| Crystal | Symmetry | Case | Method | Remark | Result |
|---|---|---|---|---|---|
| solid Zr(C7H13N2)2(NMe2)2 (C7H13N2 has SMILES CN=C(C)C=C(C)[N-]C) | - | molecular crystal, space group P21/c, 4 formula units per primitive cell | rev-vdW-DF2 | - | density 1.342 g/cm³; lattice constant along the unique axis 13.181 Å |
| ZrO2:Ba (3.12 cat%) in the monoclinic P21/c phase with compensating V_O on 1.56% of sites | - | clamped to the polar phase's (001) plane at +2% biaxial strain, in its own lowest orientation, one quasi-random Zr31BaO63 cell | r2SCAN+rVV10 | - | density 5.806 g/cm³; effective polar phonon frequency 341 cm-1 |
| ZrO2 in the tetragonal P42/nmc phase with 12.5% cerium substitution on the cation sublattice | - | clamped to the polar phase's (111) plane at +2% biaxial strain, in its own lowest orientation, one quasi-random Zr28Ce4O64 cell | r2SCAN+rVV10 | the tetragonal cell is distorted, and is tetragonal only on average | density 6.100 g/cm³; effective polar phonon frequency 174 cm-1 |
| (B, La)-codoped w-AlN with B on 8.33% and La on 8.33% of cation sites | - | stress-free, one quasi-random Al40B4La4N48 cell | r2SCAN+rVV10 | - | density 3.763 g/cm³; effective polar phonon frequency (perpendicular to c) 561 cm-1; effective polar phonon frequency (along c) 548 cm-1 |
| wurtzite ZnO containing 50 at.% magnesium relative to total cations | - | (0001) film at 0% biaxial strain, one quasi-random Zn24Mg24O48 cell | r2SCAN+rVV10 | - | density 4.311 g/cm³; effective polar phonon frequency (perpendicular to c) 463 cm-1; effective polar phonon frequency (along c) 419 cm-1 |
| (Mg, Ti)-codoped w-GaN with Mg on 16.7% and Ti on 16.7% of cation sites | - | (0001) film at -2% biaxial strain, one quasi-random Ga32Mg8Ti8N48 cell | r2SCAN+rVV10 | - | density 5.287 g/cm³; effective polar phonon frequency (perpendicular to c) 567 cm-1; effective polar phonon frequency (along c) 529 cm-1 |
| monoclinic (P21/c) ZrO2 with Sc on 12.5% of the cation sites and compensating vacancies on 3.12% of the O sites | - | stress-free, one quasi-random Zr28Sc4O62 cell | r2SCAN+rVV10 | - | density 5.523 g/cm³; effective polar phonon frequency 350 cm-1 |
| Hf0.5Zr0.5O2:Sc (Pca2₁, 12.5% cation-site substitution, 3.12% of O sites vacant for charge balance) | - | (001) film at +2% biaxial strain, one quasi-random Hf14Zr14Sc4O62 cell | r2SCAN+rVV10 | - | density 7.463 g/cm³; effective polar phonon frequency 269 cm-1 |
| HfO2:Gd (12.5 cat%) in the monoclinic P21/c phase with compensating V_O on 3.12% of sites | - | clamped to the polar phase's (001) plane at +2% biaxial strain, in its own lowest orientation, one quasi-random Hf28Gd4O62 cell | r2SCAN+rVV10 | - | density 9.742 g/cm³; effective polar phonon frequency 330 cm-1 |
| wurtzite AlN with Mg on 4.17% of the cation sites and Si on 4.17% of the cation sites | - | stress-free, one quasi-random Al44Mg2Si2N48 cell | r2SCAN+rVV10 | - | density 3.269 g/cm³; effective polar phonon frequency (perpendicular to c) 675 cm-1; effective polar phonon frequency (along c) 620 cm-1 |
| Hf0.5Zr0.5O2:Pb (Pca2₁, 3.12% cation-site substitution, 1.56% of O sites vacant for charge balance) | - | stress-free, one quasi-random Zr16Hf15PbO63 cell | r2SCAN+rVV10 | - | density 8.244 g/cm³; effective polar phonon frequency 303 cm-1 |
| HfO2:Ca (3.12 cat%) in the monoclinic P21/c phase with compensating V_O on 1.56% of sites | - | clamped to the polar phase's (001) plane at +1% biaxial strain, in its own lowest orientation, one quasi-random Hf31CaO63 cell | r2SCAN+rVV10 | - | density 9.878 g/cm³; effective polar phonon frequency 334 cm-1 |
| Mg-doped tetragonal (P42/nmc) Hf0.5Zr0.5O2 with Mg on 6.25% of cation sites and compensating vacancies on 3.12% of O sites | - | clamped to the polar phase's (111) plane at 0% biaxial strain, in its own lowest orientation, one quasi-random Hf15Zr15Mg2O62 cell | r2SCAN+rVV10 | the tetragonal cell is distorted, and is tetragonal only on average | density 7.990 g/cm³; effective polar phonon frequency 247 cm-1 |
| wurtzite AlN with Zn on 16.7% of the cation sites and Si on 16.7% of the cation sites | - | (0001) film at -1% biaxial strain, one quasi-random Al32Zn8Si8N48 cell | r2SCAN+rVV10 | - | density 3.859 g/cm³; effective polar phonon frequency (perpendicular to c) 656 cm-1; effective polar phonon frequency (along c) 616 cm-1 |
| polar o-phase of Hf0.5Zr0.5O2 (Pca2₁) | - | (111) film at -2% biaxial strain, one quasi-random Hf16Zr16O64 cell | r2SCAN+rVV10 | - | density 8.469 g/cm³; effective polar phonon frequency 324 cm-1 |
| solid Ni(C4H11NO)(acac)2 (C4H11NO has SMILES CN(C)CCO) | - | molecular crystal, space group P-1, 2 formula units per primitive cell | rev-vdW-DF2 | - | density 1.398 g/cm³; lowest optical phonon wavenumber at Γ 37 cm-1 |
| layer-ordered wurtzite AlN with In on 16.7% of cation sites, filling one basal plane after the next adjacent one | - | stress-free, Al40In8N48 cell | r2SCAN+rVV10 | - | density 4.141 g/cm³; effective polar phonon frequency (perpendicular to c) 619 cm-1; effective polar phonon frequency (along c) 604 cm-1 |
| Al-doped polar orthorhombic (Pca2_1) Hf0.5Zr0.5O2 with Al on 6.25% of cation sites, compensating vacancies on 1.56% and uncompensated vacancies on 3.12% of the O sites | - | stress-free, one quasi-random Hf15Zr15Al2O61 cell | r2SCAN+rVV10 | - | density 8.007 g/cm³; effective polar phonon frequency 297 cm-1 |
| titanium trialuminide | I4/mmm | site-exchange disorder, D022 structure, long-range order parameter 0.75, where 1 is ordered and 0 random | DFT-PBEsol | - | density 3.38 g/cm³; volume change from the perfect crystal with as many sites (uncertain by 0.5 points or more) 1.4 % |
| wurtzite AlN with Ca on 16.7% of the cation sites and Ta on 8.33% of the cation sites | - | stress-free, one quasi-random Al36Ca8Ta4N48 cell | r2SCAN+rVV10 | - | density 3.992 g/cm³; effective polar phonon frequency (perpendicular to c) 580 cm-1; effective polar phonon frequency (along c) 525 cm-1 |
| copper dialuminide | I4/mcm | O atoms dispersed at random in the lattice interstices, 6.2 per 100 lattice sites | DFT-PBEsol | - | density 4.50 g/cm³; volume change from the perfect crystal with as many sites (uncertain by 0.5 points or more) 2.4 % |
| crystalline Cu(OAc) | - | chain structure, space group P21/m, 4 formula units per primitive cell | rev-vdW-DF2 | - | density 2.656 g/cm³; lattice constant along the unique axis 5.926 Å |
| (Ga, Y)-codoped w-AlN with Ga on 16.7% and Y on 16.7% of cation sites | - | stress-free, one quasi-random Al32Ga8Y8N48 cell | r2SCAN+rVV10 | - | density 4.187 g/cm³; effective polar phonon frequency (perpendicular to c) 579 cm-1; effective polar phonon frequency (along c) 511 cm-1 |
| solid Al2(OSiMe3)2Cl4 | - | molecular crystal, space group P21/c, 2 formula units per primitive cell | rev-vdW-DF2 | - | density 1.400 g/cm³; lattice constant along the unique axis 9.249 Å; lowest optical phonon wavenumber at Γ 26 cm-1 |